Formula & Space group & System & Theory & Result \\
\hline
TiNbMo & Fmm2 & - & r2SCAN & reflectance (450 nm) 55 %; reflectance (550 nm) 59 %; reflectance (633 nm) 61 %; reflectance (650 nm) 62 % \\
monoclinic YSc$_2$Mg$_8$ & C2/m & - & r2SCAN & volume 24 Å³ per atom \\
Zr2GeC MAX phase & P63/mmc & - & r2SCAN & interband ε2 (0.5 eV) 35; interband ε2 (0.75 eV) 22; interband ε2 (1 eV) 19; interband ε2 (1.25 eV) 18; interband ε2 (1.5 eV) 19; interband ε2 (2 eV) 20 \\
hexagonal YNi$_2$Sn & P6$_3$/mmc & - & r2SCAN & unscreened plasma energy of free electrons 4.61 eV; least unscreened plasma energy over polarisations 3.15 eV; lowest plasmon 14.05 eV; plasmonic quality −ε1/ε2 at 633 nm 0.27; sunlight absorbed by an opaque piece 43 %; daylight through a 10 nm film 40 % \\
orthorhombic CsTlAg$_2$Br$_4$ & I222 & - & r²SCAN shifted to the HSE06 gap with spin–orbit coupling & refractive index at long wavelengths 1.99; electronic permittivity 3.96; refractive index at 589 nm 2.07; birefringence at long wavelengths 0.096; birefringence at 589 nm 0.102; Abbe number 17 \\
Ti3Sn & Pmmn & - & r2SCAN & largest spin moment within a sphere 0.90 μB; best other order less best altermagnet -14 meV per magnetic atom \\
tetragonal Cu$_5$S$_4$ & I$\bar{4}$2m & - & r2SCAN & formation energy -0.3 eV per atom \\
orthorhombic Pd$_8$In$_2$Sn & Immm & - & r2SCAN & formation energy -0.5 eV per atom \\
tetragonal Y$_4$CAsS$_2$ & I4/mmm & - & r2SCAN & electrons per atom (filled shells, Y 4d) 2.0; electrons per atom (filled shells, C 2p) 3.4; band centre from the Fermi level (filled shells, C 2p) -1.81 eV; electrons per atom (filled shells, As 4s) 1.5; band centre from the Fermi level (filled shells, As 4s) -11.04 eV; electrons per atom (filled shells, As 4p) 4.0 \\
monoclinic C$_8$H$_8$CdN$_4$S$_2$ & C2/c & - & r²SCAN+rVV10 & bulk over shear modulus 2.83; longitudinal sound speed 3.68 km/s; transverse sound speed 1.80 km/s; mean sound speed 2.02 km/s; Debye temperature 265 K; minimum lattice thermal conductivity 0.78 W/(m K) \\
monoclinic V$_8$Ga$_2$Al & C2/m & - & r2SCAN & volume 14 Å³ per atom \\
Zn13Al3 & Amm2 & - & r2SCAN & formation energy 0.0 eV per atom \\
Zn2GeAs3 & Cc & - & r2SCAN & nearest neighbours (Ge–As) 2.42 Å; nearest neighbours (Zn–As) 2.43 Å \\
monoclinic C$_3$H$_5$F$_5$N$_2$O$_2$V$_2$ & P2$_1$ & - & r²SCAN+rVV10 shifted to the HSE06 gap & onset of direct absorption at 1 per μm 4.46 eV; calculated onset above band gap 0.08 eV; onset of direct absorption at 10 per μm 7.37 eV; direct absorption at 589 nm 0.00 per μm; efficiency of an ideal solar cell 0.5 μm thick by direct absorption 0.0 % \\
monoclinic KNaCoCl$_4$ & P2$_1$/m & - & r²SCAN+U+rVV10 & formation energy -1.7 eV per atom \\
orthorhombic MgSn$_2$O$_2$(PO$_4$)$_2$ & Fdd2 & - & r²SCAN shifted to the HSE06 gap & refractive index at long wavelengths 1.70; electronic permittivity 2.89; refractive index at 589 nm 1.72; birefringence at long wavelengths 0.021; birefringence at 589 nm 0.022; Abbe number 53 \\
rhombohedral Na$_2$Ge(OH)$_6$ (sodium hexahydroxogermanate) & R$\bar{3}$ & - & r²SCAN+rVV10 & electron density of states mass 0.42 m_e; effective density of conduction states at 300 K 6.8e+18 per cm³; distance to the next conduction band 3.53 eV; hole mass 7.7 m_e; hole density of states mass 17 m_e; effective density of valence states at 300 K 1.7e+21 per cm³ \\
trigonal RbGa(SeO$_4$)$_2$ & P$\bar{3}$ & - & r2SCAN & hole mass (in the ab plane) 4.6 m_e; hole mass (along c) 2.9 m_e \\
orthorhombic UFeAl & Amm2 & - & r2SCAN & volume 17 Å³ per atom \\
tetragonal Ti$_9$S$_2$ & I4$_1$/amd & - & r2SCAN & electrons per atom (filled shells, Ti 3d) 3.0; band centre from the Fermi level (filled shells, Ti 3d) -1.15 eV; electrons per atom (filled shells, S 3p) 4.5; band centre from the Fermi level (filled shells, S 3p) -6.12 eV \\
cubic Mn$_7$O$_{12}$ & Im$\bar{3}$ & - & r²SCAN+U & interband ε2 (0.5 eV) 2.6; interband ε2 (0.75 eV) 1.4; interband ε2 (1 eV) 2.1; interband ε2 (1.25 eV) 3.5; interband ε2 (1.5 eV) 4.2; interband ε2 (2 eV) 4.3 \\
Pd12Au3Ga & P4/mmm & - & r2SCAN & states at Fermi level with spin-orbit coupling 1.05 per eV per atom \\
tetragonal CePu$_4$Co$_3$ & P4/mbm & - & r2SCAN & magnetisation 0.023 T; spin polarisation at Fermi level -23 % \\
tetragonal Ca$_2$SnSb$_4$ & P$\bar{4}$m2 & 119Sn nuclear gamma resonance (NGR) spectrum & r²SCAN+rVV10 & isomer shift against CaSnO3 or SnO2 (Sn) 2.04 mm/s; quadrupole splitting (Sn) -0.05 mm/s; field gradient Vzz (Sn) 0.60 ×10²¹ V/m²; field gradient's asymmetry (Sn) 0.00 \\